Computed values

Ti₂Hg (space group I4/mmm) by r²SCAN → calculated band gap 0.0 eV
Mg₄S₂SeTe (space group Cm) by r²SCAN → bulk modulus K 50 GPa
PtPdCd (space group C2/m) by GGA-PBEsol → lowest optical phonon frequency at Γ (imaginary shown as negative) 88.45 1/cm
Rb2AuBr (space group R-3m) by r²SCAN → volume per atom 42 Å³/atom
Pd₂AuIn (space group P4/mmm) by PET-OMat-S (machine-learned potential) → elastic constant C44 63.74 GPa, isotropic Poisson ratio (VRH) 0.342, polycrystalline P-wave velocity 3.957 km s⁻¹, polycrystalline transverse sound velocity 1.938 km s⁻¹, θ_D^el 251.5 K
Mg₃Cd₂O₅ (space group Immm) by r²SCAN → mass density 5.753 g/cm³, average nearest-neighbour interatomic distance 2.135 Å, cell length a 3.080 Å, unit-cell parameter b 4.454 Å, c-axis length 15.89 Å, average distance from the Cd site to its 6 nearest neighbors 2.327 Å
HgMg5S3Se3 (space group P3m1) by r²SCAN → hole eff. mass (directional harmonic avg.) 0.505 mₑ
V3CN2 (space group Ima2) by HSE → calculated band gap 0.0 eV
BaIr2Co (space group R3m) by HISS → calculated band gap 0.0 eV
Co2AlSi2 (space group P-3m1) by optPBE-vdW → lowest optical phonon frequency at Γ (imaginary shown as negative) 194.1 1/cm
NbRu₂ (space group Immm) by PET-OMat-S (machine-learned potential) → bulk modulus K 231 GPa
BaSrAuP (space group F-43m) by GGA-PBEsol → m_e* 0.13 mₑ
Zn₇Se₅Te₂ (space group R3m) by Stillinger-Weber (force field) → volume per atom 24 Å³/atom
Ti₂Pt₂GeSi (space group R3m), -1.5% uniaxial strain along [0001] by r²SCAN → cell length a 4.195 Å, c-axis length 20.18 Å, mass density 9.503 g/cm³, average nearest-neighbour interatomic distance 2.521 Å, minimum first-shell coordination distance d_min of Si 2.498 Å, longest Si–neighbour distance in the first coordination sphere 2.548 Å
BaSrAgBi (space group F4̄3m), +1.5% biaxial strain in the (111) plane by PET-OMAD-S (machine-learned potential) → volume per atom 34 Å³/atom
MgCN₂ (magnesium carbodiimide) (space group P6₃/mmc) by r²SCAN → volume per atom 11 Å³/atom
La₂PtAu (space group Amm2) by GGA-PBEsol → bulk modulus K 84 GPa
RbMgAuSe₂ (space group Cmme) by r²SCAN (remark: doubtful) → hole eff. mass (directional harmonic avg.) 0.601 mₑ
SrGeN₂ (space group I4̄2d) by PET-OMat-S+D3(BJ) (machine-learned potential) → modulus of rigidity (Hill average) 57.31 GPa, Hill-averaged Young's modulus 147.5 GPa, elastic constant C11 270.5 GPa, elastic constant C12 64.74 GPa, elastic constant C13 80.18 GPa, elastic constant C33 118.9 GPa
NbRuCu₂ (space group P4/mmm) by PET-MAD-S 1.6 (machine-learned potential) → modulus of rigidity (Hill average) 64.75 GPa, Hill-averaged Young's modulus 173.4 GPa, elastic constant C11 262.6 GPa, elastic constant C12 227.4 GPa, elastic constant C13 112.8 GPa, elastic constant C33 230.5 GPa
Tl₂MgGeS₄ (space group I4̄2m) by AM05 → calculated band gap 0.7 eV
Zn₂AgGa (space group P4/mmm) by PET-OMat-S (machine-learned potential) (remark: without LO-TO splitting) → highest-frequency Γ mode without LO–TO splitting 152 1/cm
Pd₅Ge (space group R32) by PET-OMat-S (machine-learned potential) → volume per atom 15 Å³/atom
IrPtSn4 (space group P4/mmm) by r²SCAN+SOC (remark: doubtful) → enthalpy of mixing ΔH_mix from the Fm3̄m end members PtSn₂ and IrSn₂ -34.36 meV/atom